First-principles data

1. C4O6 (space group P21/c), at 2 GPa: HSE06+D3(BJ) volume per atom 10 Å^3/atom
2. AlGaScN3 (space group P3m1): DFT (PBEsol) volume per atom 10 Å^3/atom
3. Ta2CaSr3O9 (space group P-3m1): MACE-MPA-0+D3(BJ) (machine-learned potential) volume per atom 14 Å^3/atom
4. Al5In2Sb7 (space group I-4m2): DFT (PBEsol) volume per atom 31 Å^3/atom